Calculated properties

formula & symmetry & system & theory & result \\
\hline
HfGeO$_4$ & #63 & - & r²SCANh & theoretical band gap 4.45 eV \\
Sc$_3$TiN$_4$ & #65 & - & DFT-r2SCAN & highest vibration at Γ, without the longitudinal shift 674 cm⁻¹ \\
CsFe$_4$Te$_4$ & #12 & - & DFT-r2SCAN & largest atomic moment 3.10 μB; magnetisation 0.00 T; size of the spin polarisation at Fermi level 0.00 %; lead of parallel spins over the best other order -138 meV per magnetic atom \\
Mg$_5$In$_2$Ga & #140 & - & DFT (LDA) & bulk modulus 47 GPa \\
Na$_2$MgNb$_4$O$_8$ & #10 & - & the Bethe-Salpeter equation (on r²SCAN's bands) & binding energy of the lowest singlet exciton by the Bethe-Salpeter equation 0.193 eV; height of the lowest singlet exciton above the lowest triplet 61.4 meV; best-polarised oscillator strength of the first bright exciton 2.5 per nm³; total oscillator strength of the first bright exciton 0.82 per nm³; separation of the lowest singlet from the first that isn't dark 0.000 meV; separation of the first bright exciton from the lowest singlet 0.000 meV \\
CaCdZnSb$_2$ & #156 & temperature: 300, bands: hse06, carriers: electrons, doping: 19 & strained cells' stresses (r²SCAN) & longitudinal modulus, as AMSET was given it 72 GPa \\
Ca$_2$Mg(CO$_3$)$_3$ & #19 & - & DFT-r2SCAN & electronic permittivity by r2SCAN 2.53 \\
PdAsP & #9 & - & DFT-r2SCAN & energy of formation -0.39 eV per atom \\